DFT results

ferroelectric orthorhombic hafnium oxide, La replacing Hf next to C replacing O (LaHf–CO), charge 0, spin 1/2, on the O site with 4 Hf at a mean 2.18 Å, about C1 symmetry, nucleus: O with 4 Hf at 2.13 to 2.40 Å, 2.52 Å from the atom with the most spin by HSE06 hybrid DFT (remark: the electron may be partly the host's own) → isotropic ¹⁷O hyperfine coupling a -22.9 MHz, axial ¹⁷O hyperfine coupling b (A∥ = a + 2b) -7.75 MHz, quadrupole coupling eQVzz/h of ¹⁷O -1.06 MHz, field-gradient asymmetry η 0.69, net spin on the atom (in its Voronoi cell) 0.048 electrons, net s spin on the atom (in its PAW sphere) 0.003 electrons